Simulation summary

r2SCAN gives Sr<sub>2</sub>MgAu<sub>3</sub>Ge<sub>4</sub> [P-4m2] a mean Bader effective charge Q<sub>B</sub> of Sr of 1.43 e, a mean Bader effective charge Q<sub>B</sub> of Mg of 1.55 e, a mean Bader effective charge Q<sub>B</sub> of Au of -1.01 e and a mean Bader effective charge Q<sub>B</sub> of Ge of -0.34 e.
r2SCAN+rVV10 predicts that BaIn2Te4 [I4/m] has a mean Bader effective charge Q<sub>B</sub> of Ba of 1.52 e, a mean Bader effective charge Q<sub>B</sub> of In of 0.80 e and a mean Bader effective charge Q<sub>B</sub> of Te of -0.78 e.
r2SCAN predicts that MoAs<sub>4</sub> [C2/c] has a mean Bader effective charge Q<sub>B</sub> of Mo of 0.71 e and a mean Bader effective charge Q<sub>B</sub> of As of -0.18 e.
r2SCAN predicts that Ni<sub>3</sub>Rh<sub>2</sub>Pt<sub>3</sub> [Immm] has a mean Bader effective charge Q<sub>B</sub> of Ni of 0.40 e, a mean Bader effective charge Q<sub>B</sub> of Rh of 0.03 e and a mean Bader effective charge Q<sub>B</sub> of Pt of -0.42 e.